Computed values

intermetallic TaRh3Al2 in P4/mmm; r²SCAN (remark: metallic, and in good metals electrons carry most of the heat); κe (Wiedemann–Franz, 300 K): 87 W/m-K; Pugh's ratio B/G: 1.87; longitudinal sound velocity: 6.08 km/s; transverse elastic wave velocity vt: 3.40 km/s; average elastic wave velocity vm: 3.78 km/s; Debye temperature θD: 467 K; glass limit of κ_lat: 1.2 W/m-K